First-principles data

Crystal; System; Method; Remark; IR intensity per cell from the dynamic dipole normal to the surface [km/mol]
trimethylsilylated α-cristobalite SiO₂(101) (2.4 OSiMe3/nm², 2.4 OH/nm²); band of the antisymmetric deformation of CH3 bonded to Si (6 modes per cell) at the reacting site before the step O-H* + HfCl4 → O-HfCl3* + HCl, 1.6 nm² supercell; rev-vdW-DF2; "not checked against measurements; one of several forms of this termination"; 4.0